Simulation summary

Compound; System; Theory; Remark; Result
amorphous Ta3N5; reaction Ta-N + HBr → Ta-Br + H-N of one molecule with one Ta-N bond, mean over 3 typical bonds; r2SCAN+rVV10; "this method missed its lab check on reaction energies; a learned potential made the glass; the search is unsure in glasses with a metal; many such bonds gave no path; at some sites the attacked bond doesn't fully break; the energy may include a settling of the glass; at some sites the energy may include a settling of the glass"; reaction energy relative to the gas-phase molecule and the pristine glass (negative = exothermic) 2.23 eV
interstitial fluorine just below the molybdenum (110) surface; the most weakly bound atom of an adsorbed layer of 10.7 F atoms/nm² (6 per cell), with the others left on the surface, most stable site 2.15 to 4.3 Å deep; BEEF-vdW on rescaled rev-vdW-DF2 geometries; the same calculation in rev-vdW-DF2 missed its lab check on pure metals; ΔE relative to on-surface F 4.63 eV